Calculated properties

At the HSE level, substitutional Ga on the Al site near the interface of Al2O3 on GaN(0001) (1.1 Å into the amorphous Al2O3 from interface 2, the N face, (000-1), of GaN against Al2O3, at a site bonded to 1 N + 4 O) (remark: one site in one model; one charge is only metastable; this method missed its lab check; includes rebonding) shows a Franck–Condon (vertical) charge transition level, +1 → 0, above the GaN valence band edge of 1.44 eV, a relaxation energy after the vertical transition from charge +1 to 0 of 1.46 eV and a mass-weighted displacement ΔQ between charge states +1 and 0 of 4.9 amu^½ Å.

According to TASK on r²SCAN geometries, InGaZnO4 (R3m) with Br on 1.56% of the O sites (7.7×10²⁰ cm⁻³) (crystal with Ga and Zn in separate layers, periodic array of neutral dopants, site beside 1 Ga and 3 Zn, at the undoped r2SCAN lattice, no spin-orbit coupling) (remark: not checked against measurements) has a Fermi level relative to the conduction band minimum in the rigid-band model of the undoped host with the same number of electrons of 0.918 eV and a rigid-band density of states at the Fermi level of the undoped host at the same electron concentration of 1.5e+21 per eV per cm³.